With r2SCAN+U, we obtain for Cr2P4O13 in P21/c a ρ of 3.19 g/cm³ and an energy relative to competing phases of -2 meV per atom.
With r2SCAN meta-GGA, we obtain for AgCo<sub>4</sub>InSe<sub>8</sub> in F-43m, no. 216 a ρ of 6.55 g/cm³, an energy relative to competing phases of 23 meV per atom and an E<sub>coh</sub> of 3.54 eV atom⁻¹.
With r2SCAN+rVV10, we obtain for BaMgTe<sub>2</sub> in Pnma, no. 62 a ρ of 4.98 g/cm³, an energy relative to competing phases of 37 meV per atom and an E<sub>coh</sub> of 3.80 eV atom⁻¹.
With HSE06 hybrid DFT, we obtain for La<sub>2</sub>SnTe in C2/c, no. 15 a ρ of 6.22 g/cm³ and an energy relative to competing phases of 15 meV per atom.
Calculations on Cs3Er5P6S24 in Cc with HSEsol yield a ρ of 3.54 g/cm³ and an energy relative to competing phases of -40 meV per atom.
With r2SCAN+rVV10, we obtain for Cu<sub>2</sub>InAlS<sub>4</sub> in I-4, no. 82 a ρ of 4.22 g/cm³, an energy relative to competing phases of 4 meV per atom and an E<sub>coh</sub> of 4.17 eV atom⁻¹.
Calculations on LaZnSn in P63/mmc with r2SCAN meta-GGA yield a ρ of 6.81 g/cm³, an energy relative to competing phases of -90 meV per atom, an E<sub>coh</sub> of 3.64 eV atom⁻¹ and a total density of states (TDOS) at E<sub>F</sub> of 0.14 per eV per atom.
With r2SCAN meta-GGA, we obtain for LiTi<sub>3</sub>O<sub>6</sub> in Cm, no. 8 a ρ of 4.00 g/cm³, an energy relative to competing phases of 13 meV per atom, an E<sub>coh</sub> of 6.42 eV atom⁻¹ and a total density of states (TDOS) at E<sub>F</sub> of 0.33 per eV per atom.
With r2SCAN meta-GGA, we obtain for Hf<sub>4</sub>GaC<sub>2</sub>N in R-3m, no. 166 (without spin polarization) a ρ of 12.19 g/cm³ and a total density of states (TDOS) at E<sub>F</sub> of 0.221 per eV per atom.
Calculations on CdSiAsP in I212121 with r2SCAN+rVV10 yield a ρ of 4.58 g/cm³, an energy relative to competing phases of 6 meV per atom and an E<sub>coh</sub> of 3.42 eV atom⁻¹.
With r2SCAN+rVV10, we obtain for AgTa<sub>2</sub>Te<sub>4</sub> in Pm, no. 6 a ρ of 9.06 g/cm³, an energy relative to competing phases of 24 meV per atom, an E<sub>coh</sub> of 4.61 eV atom⁻¹ and a total density of states (TDOS) at E<sub>F</sub> of 0.39 per eV per atom.
Calculations on MnNi4 in Cmmm with r2SCAN meta-GGA yield a ρ of 8.71 g/cm³, an energy relative to competing phases of 2 meV per atom, an E<sub>coh</sub> of 4.53 eV atom⁻¹ and a total density of states (TDOS) at E<sub>F</sub> of 0.56 per eV per atom.